Calculations on LaCo₂Si (space group R-3m) (in the unit cell of LaPt₂Si) with GGA-PBEsol yield a mean density of states in a window of roughly ±0.2 eV centred on EF of 1.259 states/eV per atom, a mean Fermi velocity ⟨vF⟩ of 1.980 10⁵ m/s, a spin polarisation of the electronic states near the Fermi level of -26.98 % and a max. atomic spin moment ms of 0.260 Bohr magnetons.